[GGA-PBE] SnTa2S4Se2, freestanding sheet: WF = 5.28 eV
[GGA-PBEsol] ScZnInO4 [R3m], (0001)-plane biaxial strain: +1.5%, cell clamped out of plane: calculated lowest direct bandgap = 1.683 eV
[PBE0@PBE] Pb6OTe5 [C2/m]: calculated band-gap energy = 1.54 eV
[GGA-PBE] Cu6InAuS4 [R-3], -1.5% biaxial strain in the (10-10) plane (remark: doubtful): DOS within ~0.4 eV of EF = 0.217 states/eV per atom